With Boltzmann equation in the hybrid HSE06, we obtain for ZnAlPS (space group Pmn21) (temperature: 300) a κl,avg (HSE06, T = 300 K) of 17.33 W m-1 K-1, a HSE06-BTE phonon thermal conductivity at room temperature, minimised over all directions of 15.31 W m-1 K-1, a κph anisotropy ratio (max/min, 300 K, HSE06-BTE) of 1.22, a HSE06 average phonon linewidth-to-frequency ratio at room temperature of 1.0 % and a HSE06 BTE fraction of phonon thermal conductivity arising from intermode tunneling at room temperature of 0.50 %.

With r2SCAN meta-GGA, we obtain for HfSnO4 (space group Cmmm) a κph,a (300 K, r2SCAN BTE) of 27.13 W m-1 K-1, a lattice thermal cond. κ_latt ∥ b (T = 300 K, r2SCAN, Boltzmann eq.) of 25.41 W m-1 K-1, a κL along c at room temperature (r2SCAN-BTE) of 46.77 W m-1 K-1, a Λ at κ_cum/κL = 0.5 (r2SCAN phonon BTE, 300 K) of 75.7 nm, a directionally averaged lattice thermal conductivity κl at room temperature for a monoisotopic composition (Peierls–Boltzmann equation, r2SCAN) of 33.73 W m-1 K-1 and a four-phonon scattering rate of heat-carrying phonons normalized to their total rate at room temperature (Boltzmann equation, r2SCAN functional) of 3.6 %.

With r2SCAN meta-GGA, we obtain for Sc3AsTe3 (001) (space group P21/m) a work function Φ of 5.05 eV.

With Ziman's formula (on r2SCAN's electron-phonon coupling, with PBEsol's spin-orbit correction), we obtain for Ca2SnGe2 (space group P4/mbm) a (1/ρ)(dρ/dT) of the phonon-limited resistivity at room temperature in r2SCAN with any SOC correction of 0.349 % per K.

Calculations on SrCaTl (space group Pnma) with r2SCAN meta-GGA yield a volume per atom of 35.9 Å³ per atom.

Calculations on WSi (100) (space group P213) with r2SCAN meta-GGA yield an E_surf of 2.50 J m-2.

Calculations on YCo2Ge2 (space group I4/mmm) with r2SCAN+rVV10 yield a maximum on-site magnetic moment of 0.88 Bohr magnetons, a saturation magnetic polarisation Js of 0.00 T, a modulus of the electron spin polarization P(EF) of 0.00 % and an energy by which FM order is favored over the best competing order of -26 meV per magnetic atom.

Calculations on Ag2BeGeS4 (space group I-4) (carriers: holes) with HSE06 with spin-orbit coupling where it matters, at 300 K yield a m*_DOS,h (HSE06) of 1.81 m₀.